DFT results

PBE predicts that ZrHfO4 (P-4m2) has a frequency of the lowest Γ-point optical mode (negative values denote imaginary frequencies) of 54.33 cm^-1.

PET-OMAD-S+D3(BJ) (machine-learned potential) predicts that Ga2TeSe (R3m) (-3.6% biaxial strain in the (0001) plane, other dimensions held) has a frequency of the lowest Γ-point optical mode (negative values denote imaginary frequencies) of 43.52 cm^-1.

GFN1-xTB (tight binding) predicts that rock-salt titanium mononitride (-4.5% biaxial strain in the (001) plane, other dimensions held) has a frequency of the lowest Γ-point optical mode (negative values denote imaginary frequencies) of 273.6 cm^-1.

SevenNet-0 (machine-learned potential) predicts that BaSrZr2O6 (Amm2) has a frequency of the lowest Γ-point optical mode (negative values denote imaginary frequencies) of -32.42 cm^-1.

PBEsol gives zinc germanium nitride (ZnGeN2) (R3m) (at 3 GPa) a frequency of the lowest Γ-point optical mode (negative values denote imaginary frequencies) of 117.0 cm^-1.

PBEsol gives Pd3Au (Pm-3m) (on the lattice of Cu3Au) a frequency of the lowest Γ-point optical mode (negative values denote imaginary frequencies) of 183.2 cm^-1.

PET-OMat-S (machine-learned potential) gives CsKBr2 (P-3m1) (+0.75% biaxial strain in the (0001) plane) a frequency of the lowest Γ-point optical mode (negative values denote imaginary frequencies) of 46.31 cm^-1.

MACE-MPA-0 (machine-learned potential) gives Cd2HfSnO6 (R3) a frequency of the lowest Γ-point optical mode (negative values denote imaginary frequencies) of 53.19 cm^-1.

PBEsol+D3 predicts that indium monotelluride (InTe) (P63/mmc) has a frequency of the lowest Γ-point optical mode (negative values denote imaginary frequencies) of 18.37 cm^-1.

rigid-ion Morse (force field) gives Sn3SiO8 (C2) a frequency of the lowest Γ-point optical mode (negative values denote imaginary frequencies) of 72.93 cm^-1.

PET-OMAD-S+D3(BJ) (machine-learned potential) predicts that Mo4S7Se (Cm) has a frequency of the lowest Γ-point optical mode (negative values denote imaginary frequencies) of 38.76 cm^-1.

PBEsol predicts that PbSn2SSe2 (P-3m1) (-1.2% biaxial strain in the (11-20) plane) has a frequency of the lowest Γ-point optical mode (negative values denote imaginary frequencies) of 37.14 cm^-1.